DFT results

Q: What does r2SCAN give for an N vacancy near the interface of SiO2 on Si3N4 (5.0 Å into the amorphous Si3N4 from interface 2, at a site bonded to 3 Si) (remark: one site in one model; the glass itself may hold the carrier; the same calculation in HSE06 missed its lab check)?
A: The trap energy E_T − E_V for the +1/-1 transition, with respect to the a-Si3N4 valence band is 0.78 eV.